Computed values

Calculations on the (010) surface of Si [P21/m, No. 11] (11.5 Å film, hydrogen-capped) with WC (remark: doubtful: it includes the strain energy of another functional's geometry) yield a surface formation energy with respect to the bulk and H2 molecules of 0.069 J/m².
Calculations on TiVN (titanium vanadium nitride) [P4/nmm, No. 129] with PBEsol yield a cell volume per atom of 11 Å^3/atom.
With PET-OMat-S (machine-learned potential), we obtain for intermetallic TiNbCo2Cu [Pmc21, No. 26] a modulus of rigidity (Hill average) of 53.20 GPa, a Young's modulus (Voigt–Reuss–Hill average) of 144.1 GPa, an ω_max(Γ) of the simulation cell of 290.4 cm⁻¹, a Voigt-Reuss-Hill Poisson ratio ν_VRH of 0.354, a polycrystalline longitudinal sound velocity of 5.510 km s⁻¹ and a S-wave velocity of the polycrystalline material of 2.618 km s⁻¹.
Calculations on the (001) surface of Ti2Ni3 [Cmcm] (6.4 Å film) with r2SCAN+rVV10 yield a workfunction of 4.3 eV.
With HSEsol, we obtain for the (001) surface of Sc2TaNbGe2 (scandium tantalum niobium germanide) [P-4m2, No. 115] (22.1 Å film) a workfunction of 2.6 eV.
With HSE06, we obtain for Ba3SrV2O8 (barium strontium vanadium oxide) [Amm2, No. 38] a net magnetic moment μ of 0.1 Bohr magnetons per atom.
Calculations on a neutral palladium monovacancy (V_Pd) (6-fold site) in Pd3ZnO6 (palladium zinc oxide) [Cmmm, No. 65] (40-atom cell, from the pure elements) with r2SCAN+D3(BJ) yield an E_form of 6.0 eV.
With r2SCAN, we obtain for intermetallic Mg6Sn5Bi [Immm, No. 71] a cell parameter a of 4.598 Å, a b of 8.507 Å, a cell length c of 14.75 Å, a crystal density of 5.459 g cm⁻³, a nearest-neighbor distance averaged over all atoms of 3.129 Å and a closest atom–atom distance of 3.114 Å.
Calculations on Ni2Mo3O8 (nickel molybdenum oxide) [P63mc, No. 186] with PBEsol+DMFT yield a maximum PM-phase persistent d-shell moment of 1.899 μ_B and a maximum instantaneous local moment of a d shell of 1.934 μ_B.
Calculations on Ir substituting for Sn in pyrite-type SnO2 [Pa-3] (1 in 8) with optB88-vdW yield a net spin magnetisation per cell of 1.031 μ_B and a largest atomic spin magnetic moment of 0.580 μ_B.
With HSE06, we obtain for a rhodium-on-gallium substitution (Rh_Ga) (site 2 of 2) in monoclinic Ga2S3 (1 in 12) a substitution energy E_sub of 2.5 eV.
Calculations on the (110) surface of intermetallic HfZr4Zn5 [P4/mmm, No. 123] (4.6 Å film) with optB88-vdW (remark: doubtful: it includes the strain energy of another functional's geometry) yield a specific surface energy of 1.8 J/m².